DFT results

LaY3S6(0 1 0) (P21/m, no. 11), 4.0 Å film by hybrid DFT (HSE06) -> γ_surf 0.5 J/m^2